Simulation summary

r²SCAN+rVV10 run on yellow-phase RbSnI3 in Pnma finished: computed band gap Eg = 1.04 eV
DFT (r2SCAN) run on Ca2Ni9B in P6/mmm finished: resistivity × mean free path (ρλ) = 18.0 10⁻¹⁶ Ω m², (ρλ)_min (best transport axis) = 16.1 10⁻¹⁶ Ω m², product of bulk resistivity and mean free path along the least favourable axis = 23.6 10⁻¹⁶ Ω m², transport spin polarization (negative if minority spins dominate) = 24 %
DFT (r2SCAN) run on Gd2HfO5 in Cmcm finished: E_form = -3.73 eV atom⁻¹
r²SCAN+rVV10 run on Li2TiS3 in C2/m finished: bulk modulus = 57 GPa
r²SCAN+rVV10 run on Ba2NiH4 in Pnma, (102) surface, no spin (remark: may be polar) finished: surface formation energy = 0.76 J/m²
DFT (r2SCAN) run on Al3F11 in P21/c, (111) surface plane (remark: may be polar) finished: surface formation energy = 0.94 J/m²
hybrid DFT (HSE06) run on NaBiTeS in F-43m finished: computed Eg (direct) = 2.15 eV, computed Eg (with SOC) = 1.25 eV
RPBE run on Pt7Ag5B2 in P31m, (0001) surface, slab: large finished: RPBE-calculated carbon adsorption energy ΔE_C* = 3.81 eV, adsorption energy of CH3 calculated with the RPBE functional = 0.80 eV, E_ads(C) − E_ads(CH3) (RPBE) = 3.01 eV
DFT (r2SCAN) run on Lu7TiPt16Cu8 in P4/mmm finished: E_form = -0.90 eV atom⁻¹
DFT (r2SCAN) run on VSeS in Imma finished: net magnetic moment μ = 0.34 μ_B/atom
hybrid DFT (HSE06) run on BaHgS2 in Pmc21 finished: computed Eg (direct) = 2.10 eV, computed Eg (with SOC) = 2.08 eV
DFT (r2SCAN) run on Ni5AlP in P4/mmm finished: net magnetic moment μ = 0.00 μ_B/atom